Formula & Case & Theory & Remark & Site-projected s spin magnetisation (PAW sphere) [electrons] & p-orbital spin population in the atom's PAW sphere [electrons] \\
\hline
a-InGaZnO$_4$ (cooling rate 270 K/ps) & O atom (neighbours Ga at 1.82 Å (which has 4 O), Zn at 1.92 Å (4 O), In at 2.06 Å (6 O); 2.37 Å from the defect) at interstitial H (charge 0; as H on metal; nearest metals Zn at 1.7 Å, Ga at 2.4 Å, Zn at 2.5 Å, Ga at 2.8 Å and In at 3.0 Å) & LAK on r2SCAN geometries & a learned potential made the glass; the structure isn't a minimum in HSE06; this form is never the stable one in HSE06 & 0.005 & 0.146 \\